{"compound": "methylated amorphous SiO2 with 2.8 Si-CH3/nm² and 1.4 OH/nm² (model of SiOCH)", "system": "reaction O-H* + HBpin → O-B(pin)* + H2 (HBpin = pinacolborane), 1.45 nm² cell", "method": "optB88-vdW//r2SCAN+rVV10", "remark": "not checked against measurements; one patch of a glass that a learned potential made; the slab may have a lower form", "reaction energy (from the separated reactants to the adsorbed products) [eV]": -1.47, "reaction energy (from the separated reactants to the separated products) [eV]": -1.34, "desorption energy of the gaseous product [eV]": 0.13}
{"compound": "a Si dangling bond (backed by two Si and one O) near the interface of HfO2/SiO2 on Si(001)", "system": "0.5 Å into the Si from interface 4, the lower (001) face of Si against SiO2, total charge 0, reaction: Si-H + H2O → Si-OH + H2", "method": "DFT-r2SCAN", "remark": "one path at one site in one model; more than one step, with one saddle converged; the products have a lower arrangement; only H's modes are counted; not checked against measurements", "zero-point correction to the forward barrier (with hydrogen) [eV]": -0.148, "zero-point correction to the forward barrier (with deuterium) [eV]": -0.105, "zero-point correction to the reverse barrier (with hydrogen) [eV]": -0.026, "zero-point correction to the reverse barrier (with deuterium) [eV]": -0.018, "zero-point correction to the reaction energy (with hydrogen) [eV]": -0.122, "zero-point correction to the reaction energy (with deuterium) [eV]": -0.087}